DFT results

Se vacancy with added F near the interface of amorphous HfO2 on monolayer WSe2, 1L-WSe2 side of interface 1, defect-interface separation 1.6 Å
functional: HISS
remark: one site in one model; shallow levels aren't counted; includes a wider rearrangement of the stack; its depth differs with its charge
equilibrium charge state at E_F = E_VBM of monolayer WSe2: 1 e
stable charge state with the Fermi level at the conduction band minimum of monolayer WSe2: -2 e